First-principles data

* monoclinic HfV6Mn2 (C2/m, No. 12): HISS calculated energy gap 0.00 eV
* hexagonal BaGe3O4 (P-62c, No. 190): MACE-MPA-0 (machine-learned potential) bulk modulus K 28 GPa